Calculated properties

TaZr2Hf3N6 in C2/m
functional: r²SCAN
formation energy per atom: -1.76 eV/atom

Pt2CaSr3 in C2/m
functional: r²SCAN
number of electrons in occupied 5d states per Pt atom: 9.6
band center ε_5d − E_F of occupied Pt states: -2.79 eV

HgPoI in C2/m
functional: r2SCAN+rVV10
Hg–I nearest-neighbor distance: 2.87 Å
Hg–Po nearest-neighbor distance: 2.87 Å

Ni3Sc2Ge in R-3m
functional: r²SCAN
unscreened Drude plasma frequency ħω_p: 4.39 eV
smallest principal Drude plasma energy ħω_p: 3.60 eV
energy of the lowest-lying plasmon: 15.66 eV
localized surface plasmon resonance quality factor −ε_1/ε_2 at 633 nm: 0.22
total solar absorptance of an opaque surface: 39 %
light transmittance τ_v of a 10 nm layer: 30 %

AlNbTa2B8 in P6/mmm
functional: r²SCAN
ρλ product along the least favorable axis: 16.5 ×10⁻¹⁶ Ω m²

BiLa2Sb4 in P-4m2
functional: r2SCAN+rVV10
ε″ (interband, 3 eV): 15
ε″ (interband, 5 eV): 8.6

Ca3SeF3 in R-3
functional: r²SCAN
distance to the convex hull: 92 meV atom⁻¹
energy of cohesion: 4.93 eV/atom
mass density: 3.17 g cm⁻³

PdSr2Sb2 in C2/m
functional: r2SCAN+rVV10
EFG V_zz (Pd): 12.6 ×10²¹ V/m²
Pd-site field-gradient asymmetry parameter: 0.12
magnitude of e²qQ/h at the Pd site: 201 MHz
position of the highest-frequency peak in the palladium NQR spectrum: 60.0 MHz

Cr2Ti4Si5 in Ibam
functional: r²SCAN
number of electrons in occupied 3d states per Ti atom: 3.1
band center ε_3d − E_F of occupied Ti states: -1.95 eV
number of electrons in occupied 3d states per Cr atom: 5.3
band center ε_3d − E_F of occupied Cr states: -2.34 eV
number of electrons in occupied 3p states per Si atom: 3.0
band center ε_3p − E_F of occupied Si states: -3.71 eV

TaZr3N4 in R-3m
functional: r²SCAN
volume-specific absorption cross-section σ_abs/V of a small sphere in H₂O (400–700 nm): 46 μm²/μm³
volume-specific absorption cross-section σ_abs/V of a small sphere in H₂O (700–1350 nm): 0.73 μm²/μm³

La12SnSi5 in Immm
functional: r²SCAN
density of states at the Fermi level with spin-orbit coupling: 0.71 per eV per atom

ZnAt2 in P4_2/nmc
functional: r2SCAN shifted to the HSE06 gap + spin-orbit coupling
theoretical absorption threshold measured from the band-gap energy: 0.11 eV
E_onset (direct absorption, α = 10/μm): 2.63 eV
direct absorption coefficient at 589 nm: 5.5 per μm
limiting efficiency of a 0.5-micrometre-thick solar cell based on the direct absorption spectrum: 29.6 %

Ce2LiRb3Se6 in C2/m
functional: r2SCAN+rVV10
distance to the convex hull: 33 meV atom⁻¹
energy of cohesion: 4.11 eV/atom
mass density: 4.59 g cm⁻³

Ga3Pt4Sr2As in P-4m2
functional: r²SCAN
stiffness matrix element C11: 163 GPa
stiffness matrix element C12: 59.1 GPa
stiffness matrix element C13: 95.4 GPa
stiffness matrix element C33: 147 GPa
stiffness matrix element C44: 33.0 GPa
stiffness matrix element C66: -0.1 GPa

ScHf4Zn5 in P4/mmm
functional: r²SCAN
average atomic basin volume of scandium from Bader analysis: 12.0 Å^3
average atomic basin volume of hafnium from Bader analysis: 16.8 Å^3
average atomic basin volume of zinc from Bader analysis: 19.7 Å^3

Sc2Te3 in Fdd2
functional: r2SCAN+rVV10
energy offset between the first and second valence bands: 0.02 eV